[r²SCAN+U] Cu3Fe2W2O12 [Pn-3, cubic]: volume per atom = 11 Å3/atom
[r²SCAN] Ni4Pd13Sn3 [P4mm]: volume per atom = 15 Å3/atom
[r²SCAN] Fe2VAl [Fm-3m], (110) surface, no spin: surface energy per unit area = 3.3 J/m²
[r²SCAN+rVV10] Y2PtSe5 [P2_1/m, monoclinic]: theoretical direct band gap = 0.57 eV
[r²SCAN] GeV2S4 [P2_1/m, monoclinic]: formation energy per atom = -0.8 eV/atom
[r²SCAN+rVV10] WRh3As5 [C2/m]: density = 9.62 g/cm3, E_hull (compound itself excluded from the hull) = 98 meV atom⁻¹, cohesive energy = 4.98 eV/atom, DOS at E_F = 0.25 per eV per atom
[r²SCAN] Hf2TaC2N [P-3m1, trigonal], (01-14) slab: vacuum work function = 2.9 eV
[r²SCAN+U] FeO2 [I-42d, tetragonal]: theoretical direct band gap = 0.84 eV
[r²SCAN+rVV10] Ag3GaI4 [Cm]: formation energy per atom = -0.2 eV/atom
[r²SCAN+rVV10] AlSnO2 [P2_1/c, monoclinic]: formation energy per atom = -2.4 eV/atom
[HSE] NiPtS2 [Pmna, orthorhombic]: formation energy per atom = -0.6 eV/atom
[r²SCAN] ScMg2Si2 [P6_3/mmc, hexagonal]: density = 2.03 g/cm3, E_hull (compound itself excluded from the hull) = 316 meV atom⁻¹, cohesive energy = 3.51 eV/atom, DOS at E_F = 0.09 per eV per atom